Simulation summary

Ge5Sn3 strained by −1.2% and capped with Al2AsSb, anion layer first by HSE06 with PBE spin-orbit shift and PBE potential alignment (remark: positive if it keeps its carrier in the second material) -> offset between the valence band maxima 0.717 eV, conduction band offset (CBO) 0.911 eV
Lu2Te3 in Fddd by r2SCAN+rVV10 -> mean atomic volume 33 Å3/atom
La2Br3Cl3 in P-6 by r2SCAN+D3 -> net magnetic moment μ 0.0 μ_B/atom
TiNb4NiSn2 in I4/mcm by r²SCAN -> D_calc 8.40 g/cm^3, cohesive energy (E_coh) 5.46 eV atom⁻¹, DOS at the Fermi level 0.588 per eV per atom
Li2AcRh3 in P6/mmm by r²SCAN -> D_calc 8.94 g/cm^3, cohesive energy (E_coh) 4.16 eV atom⁻¹, DOS at the Fermi level 0.85 per eV per atom
CaYSi2 (001) surface in Pmma by r²SCAN -> surface formation energy 0.6 J m⁻²
Zr4Cu7Ga4 in P-43m, interstitial helium by r²SCAN -> He–host binding energy for a single guest atom -1.74 eV, change in cell volume induced by one extra helium atom 4.0 Å^3, change in total magnetization of the cell upon insertion of one He atom 0.00 μ_B
FrSbO3 in Fd-3m by HSE06+D3 -> formation energy -1.4 eV atom⁻¹